## orthorhombic Y5Ni2Te2 in Cmcm, orthorhombic
r2SCAN+rVV10 results
interband imaginary permittivity ε″ at 3 eV: 9.1
interband imaginary permittivity ε″ at 5 eV: 7.8

## orthorhombic SrAlP in Pnma, orthorhombic
DFT (r2SCAN) results
C44: 36.9 GPa
C55: 42.5 GPa
C66: 42.7 GPa

## monoclinic ScUSe4 in P2/m, monoclinic
r2SCAN+rVV10 results
calculated band-gap energy: 0.83 eV

## triclinic C33H34BLiN2O6 in P1, triclinic
r2SCAN+rVV10 results
V/N: 9.1 Å³/atom